DFT results

With r²SCAN, we obtain for the (111) face of La6CSb2 (Fm-3m) (11.5-Å-thick slab) a surface energy per unit area of 0.64 J/m².

Calculations on the (100) face of MgLaIrGe2 (I-4m2) (6.2-Å-thick slab) with HSE (remark: doubtful: it includes the strain energy of another functional's geometry) yield a surface energy per unit area of 1.41 J/m².

With PET-OMat-S (machine-learned potential), we obtain for the (010) face of Sr3Al2Ge2 (Immm) (12.0-Å-thick slab) a surface energy per unit area of 0.66 J/m².

With PET-OMat-S+D3(BJ) (machine-learned potential), we obtain for the (0001) face of FeCuO3 (R-3) (4.5-Å-thick slab) (remark: not the ground state) a surface energy per unit area of 1.04 J/m².

With GGA-PBEsol, we obtain for the (100) face of Cu2SiTe3 (Imm2) (6.3-Å-thick slab) a surface energy per unit area of 0.34 J/m².

With PET-MAD-S 1.6 (machine-learned potential), we obtain for the (001) face of CsAu2F7 (C2/c) (12.6-Å-thick slab) a surface energy per unit area of 0.15 J/m².

Calculations on the (10-10) face of FeGa2Al6 (P-62m) (6.1-Å-thick slab) with WC (remark: doubtful: it includes the strain energy of another functional's geometry) yield a surface energy per unit area of 0.96 J/m².

Calculations on the (001) face of Zr2Sn (Pnma) (4.6-Å-thick slab) with GGA-PBEsol yield a surface energy per unit area of 1.78 J/m².

Calculations on the (110) face of TiNb2C2 (C2/c) (17.8-Å-thick slab) with vdW-DF-cx (remark: doubtful: it includes the strain energy of another functional's geometry) yield a surface energy per unit area of 3.58 J/m².

With r2SCAN+SOC, we obtain for the (110) face of ScCuSnS3 (Cmc21) (3.6-Å-thick slab) (remark: doubtful: it includes the strain energy of another functional's geometry) a surface energy per unit area of 0.47 J/m².

Calculations on the (001) face of magnesium orthogermanate (Fddd) (5.4-Å-thick slab) with MACE-MPA-0+D3(BJ) (machine-learned potential) yield a surface energy per unit area of 1.23 J/m².

Calculations on the (110) face of ScZr5Zn4 (P4/mmm) (6.9-Å-thick slab) with PET-MAD-S 1.6 (machine-learned potential) yield a surface energy per unit area of 1.77 J/m².

With HSE, we obtain for the (11-20) face of Hf4GeC2P (P-6m2) (5.0-Å-thick slab) (remark: doubtful: it includes the strain energy of another functional's geometry) a surface energy per unit area of 2.44 J/m².

Calculations on the (010) face of GaAlB2P4 (Cm) (3.5-Å-thick slab) with PET-OMat-S (machine-learned potential) yield a surface energy per unit area of 0.66 J/m².

With r2SCAN+D4, we obtain for the (010) face of ordered ZnSe0.5Te0.5 (Cm) (6.2-Å-thick slab) (remark: doubtful: it includes the strain energy of another functional's geometry) a surface energy per unit area of 0.46 J/m².

With HSE, we obtain for the (11-20) face of IrB3 (P63/mmc) (4.4-Å-thick slab) (remark: doubtful: it includes the strain energy of another functional's geometry) a surface energy per unit area of 2.16 J/m².

With GGA-PBEsol, we obtain for the (10-10) face of VRu3 (P63/mmc) (14.0-Å-thick slab) a surface energy per unit area of 2.75 J/m².

Calculations on the (100) face of Mg3Ge2 (P43212) (5.3-Å-thick slab) with HSE (remark: doubtful: it includes the strain energy of another functional's geometry) yield a surface energy per unit area of 0.70 J/m².

Calculations on the (11-20) face of CsLaTe2 (R-3m) (9.4-Å-thick slab) with HSE yield a surface energy per unit area of 0.38 J/m².

Calculations on the (010) face of SrN6 (Fddd) (8.6-Å-thick slab) with r²SCAN yield a surface energy per unit area of 0.40 J/m².

With r2SCAN+rVV10, we obtain for the (010) face of InGa2P2Sb (Imm2) (10.3-Å-thick slab) a surface energy per unit area of 0.79 J/m².

Calculations on the (100) face of MgIn2Ga2 (P4/mbm) (10.8-Å-thick slab) with BEEF-vdW (remark: doubtful: it includes the strain energy of another functional's geometry) yield a surface energy per unit area of 0.48 J/m².

Calculations on the (100) surface of Sr2Cu2ZnO2Se2 (I4/mmm) (8.1 Å film) with PET-MAD-S 1.6+D3(BJ) (machine-learned potential) yield a surface energy per unit area of 1.10 J/m².

With HSE, we obtain for the (10-10) face of LaPdPb (P-62m) (20.1-Å-thick slab) (remark: doubtful: it includes the strain energy of another functional's geometry) a surface energy per unit area of 1.03 J/m².